Calculated properties

[HSE12s] Co3 Fe1 Sc4 [I4/mmm, tetragonal], Rh_Co (site 1 of 2), site fraction 1/12: electronic density of states near the Fermi level (within about 0.4 eV) = 0.303 states/eV per atom
[rMS-RPBEl] Ag1 Au1 Ca2 [Fm-3m, cubic], Pd_Au, site fraction 1/8: electronic density of states near the Fermi level (within about 0.4 eV) = 0.591 states/eV per atom
[r²SCAN+SOC] ordered Ta0.75Nb0.25Mo [P4/mmm, tetragonal]: electronic density of states near the Fermi level (within about 0.4 eV) = 0.699 states/eV per atom
[r²SCAN] Hf1 Ir4 Sb4 Zr3 [P-42m, tetragonal]: electronic density of states near the Fermi level (within about 0.4 eV) = 0.239 states/eV per atom, G_VRH = 67.48 GPa, isotropic Young's modulus in the Voigt–Reuss–Hill (VRH) scheme = 176.2 GPa, elastic tensor component C11 = 251.4 GPa, elastic tensor component C12 = 102.2 GPa, elastic tensor component C13 = 101.9 GPa
[SCAN+rVV10] Nb2WVS8 [Pmm2], neutral S vacancy (site 1 of 4), 24-atom cell: electronic density of states near the Fermi level (within about 0.4 eV) = 0.505 states/eV per atom
[GGA-PBEsol] Al1 S3 Y4 [Cmmm, orthorhombic], P_S (site 2 of 2), site fraction 1/12: electronic density of states near the Fermi level (within about 0.4 eV) = 0.373 states/eV per atom
[optB86b-vdW] Cs2VCl4Br2 [I4/mmm], Ba substituting for Cs, 1 in 8: electronic density of states near the Fermi level (within about 0.4 eV) = 0.449 states/eV per atom, spin polarization near the Fermi level = 99.75 %, total magnetic moment per cell = 5 μ_B, largest atomic spin magnetic moment = 1.248 μ_B
[rev-vdW-DF2] BaIr2 [P4332]: electronic density of states near the Fermi level (within about 0.4 eV) = 0.608 states/eV per atom